Calculated properties

formula	system	theory	remark	result
amorphous oxide with a metal composition of In:Ga:Zn = 1:3:6	Zn atom (bonded to 4 O; to 5 O without the defect; 1.87 Å from the defect) at an O vacancy (charge 0; the missing O was bonded to 4 Zn; nearest metals Zn at 1.6 Å, Zn at 1.7 Å, Zn at 1.8 Å, Zn at 1.9 Å and Zn at 2.7 Å)	LAK on r²SCAN geometries	such values missed their lab check; a learned potential made the glass	C_Q(⁶⁷Zn) -14.7 MHz
amorphous InGaZnO4 cooled from the melt at 270 K/ps	Zn atom (neighbours O at 1.86, 1.94, 2.08 and 2.11 Å; nearest metal In at 3.02 Å; 2.69 Å from the defect) at an O vacancy (charge +2; the missing O was bonded to 1 In, 1 Ga and 1 Zn; nearest metals In at 2.6 Å, Zn at 2.7 Å, Zn at 2.8 Å, Ga at 2.9 Å and In at 3.1 Å)	HSE06 on r²SCAN geometries	such values missed their lab check; a learned potential made the glass; includes a lasting rearrangement of the glass	C_Q(⁶⁷Zn) 44.6 MHz; EFG asymmetry parameter η 0.69
amorphous In-Ga-Zn oxide (In:Ga:Zn = 2:1:1)	Zn atom (bonded to 5 O at 2.01 to 2.15 Å), defect-free, quenched sample 1	r2SCAN	such values missed their lab check; a learned potential made the glass	C_Q(⁶⁷Zn) -8.5 MHz; EFG asymmetry parameter η 0.75
amorphous oxide with a metal composition of In:Ga:Zn = 1:1:2	Zn atom (bonded to 4 O; 3.83 Å from the defect) at an O vacancy (charge +2; the missing O was bonded to 2 Ga and 1 Zn; nearest metals Ga at 1.7 Å, Zn at 1.9 Å, Ga at 1.9 Å, Zn at 3.3 Å and In at 3.3 Å)	r2SCAN	such values missed their lab check; a learned potential made the glass; the structure isn't a minimum in HSE06; includes a lasting rearrangement of the glass	C_Q(⁶⁷Zn) -11.4 MHz; EFG asymmetry parameter η 0.59
amorphous In-Zn oxide (In:Zn = 1:3)	Zn atom (neighbours O at 1.92, 1.93 and 2.02 Å; H at 1.60 Å; nearest metal Zn at 2.64 Å; 1.6 Å from the defect) at an O vacancy holding two H (charge +2; as one H on metal and a hydroxyl; the missing O was bonded to 2 In and 2 Zn; nearest metals Zn at 1.8 Å, Zn at 2.3 Å, In at 2.5 Å, In at 2.6 Å and Zn at 2.8 Å)	HSE06 on r²SCAN geometries	such values missed their lab check; a learned potential made the glass	C_Q(⁶⁷Zn) 15.4 MHz; EFG asymmetry parameter η 0.76
Ga-Zn-O in the amorphous phase (Ga:Zn at. ratio 1:1)	Zn atom (bonded to 4 O; 3.02 Å from the defect) at an O vacancy holding one H (charge +1; as H on metal; the missing O was bonded to 2 Ga and 2 Zn; nearest metals Zn at 1.8 Å, Zn at 2.0 Å, Ga at 2.5 Å, Zn at 3.0 Å and Ga at 3.0 Å)	LAK on r²SCAN geometries	such values missed their lab check; a learned potential made the glass	C_Q(⁶⁷Zn) 25.4 MHz
amorphous oxide with a metal composition of In:Ga:Zn = 2:1:2	Zn atom (bonded to 4 O; 3.40 Å from the defect) at an O vacancy (charge 0; the missing O was bonded to 1 In and 2 Ga; nearest metals Ga at 1.2 Å, In at 1.9 Å, Ga at 2.1 Å, Ga at 3.3 Å and Zn at 3.4 Å)	LAK on r²SCAN geometries	such values missed their lab check; a learned potential made the glass; it may ionize in a larger cell	C_Q(⁶⁷Zn) -23.4 MHz
amorphous In-Ga-Zn oxide (In:Ga:Zn = 1:1:4)	Zn atom (bonded to 4 O; 3.76 Å from the defect) at an O vacancy holding two H (charge +2; as one H on metal and a hydroxyl; the missing O was bonded to 4 Zn; nearest metals Zn at 2.0 Å, Zn at 2.3 Å, Zn at 2.3 Å, Zn at 2.3 Å and Zn at 3.5 Å)	HSE06 on r²SCAN geometries	such values missed their lab check; a learned potential made the glass	C_Q(⁶⁷Zn) -11.9 MHz
amorphous oxide with a metal composition of In:Ga:Zn = 4:2:3	Zn atom (bonded to 4 O at 1.90 to 2.09 Å), non-defective cell, melt-quench realization 5	r²SCAN with semicore states	such values missed their lab check; a learned potential made the glass	C_Q(⁶⁷Zn) -33.1 MHz
amorphous oxide with a metal composition of In:Ga:Zn = 3:2:1	Zn atom (bonded to 4 O at 1.89 to 2.05 Å) (the lower in coupling of 2 such), non-defective cell, melt-quench realization 2	r²SCAN with semicore states	such values missed their lab check; a learned potential made the glass	C_Q(⁶⁷Zn) -28.3 MHz
amorphous In-Ga-Zn oxide (In:Ga:Zn = 2:1:3)	Zn atom (bonded to 4 O at 1.97 to 2.02 Å), defect-free, quenched sample 1	r²SCAN with semicore states	such values missed their lab check; a learned potential made the glass	C_Q(⁶⁷Zn) 22.7 MHz
amorphous In-Zn oxide (In:Zn = 1:2)	Zn atom (bonded to 5 O; 3.29 Å from the defect) at interstitial H (charge +1; as a hydroxyl; nearest metals Zn at 2.5 Å, Zn at 2.6 Å, In at 2.6 Å, In at 2.6 Å and Zn at 2.8 Å)	HSE06 on r²SCAN geometries	such values missed their lab check; a learned potential made the glass	C_Q(⁶⁷Zn) -18.1 MHz
In-Zn-O in the amorphous phase (In:Zn at. ratio 1:5)	Zn atom (bonded to 4 O; 3.53 Å from the defect) at an O vacancy holding two H (charge 0; as two H on metals; the missing O was bonded to 1 In and 3 Zn; nearest metals Zn at 2.0 Å, Zn at 2.1 Å, In at 2.4 Å, Zn at 2.6 Å and Zn at 2.6 Å)	LAK on r²SCAN geometries	such values missed their lab check; a learned potential made the glass	C_Q(⁶⁷Zn) 13.6 MHz
amorphous oxide with a metal composition of In:Ga:Zn = 2:2:1	Zn atom (bonded to 5 O; 3.62 Å from the defect) at interstitial H (charge +1; as a hydroxyl; nearest metals Ga at 2.5 Å, Zn at 2.6 Å, In at 2.8 Å, In at 2.8 Å and In at 3.0 Å)	HSE06 on r²SCAN geometries	such values missed their lab check; a learned potential made the glass	C_Q(⁶⁷Zn) 18.1 MHz
Ga-Zn-O in the amorphous phase (Ga:Zn at. ratio 1:5)	Zn atom (bonded to 4 O; 3.73 Å from the defect) at an O vacancy holding one H (charge -1; as H on metal; the missing O was bonded to 4 Zn; nearest metals Zn at 1.7 Å, Zn at 2.1 Å, Zn at 2.2 Å, Zn at 2.7 Å and Ga at 3.1 Å)	LAK on r²SCAN geometries	such values missed their lab check; a learned potential made the glass; it may ionize in a larger cell; metals trap two of the electrons, and in HSE06 such forms are almost never as stable as charge +1	C_Q(⁶⁷Zn) 32.8 MHz
amorphous oxide with a metal composition of In:Ga:Zn = 3:1:2	Zn atom (bonded to 4 O at 1.94 to 2.06 Å), non-defective cell, melt-quench realization 6	r2SCAN	such values missed their lab check; a learned potential made the glass	C_Q(⁶⁷Zn) 13.4 MHz; EFG asymmetry parameter η 0.29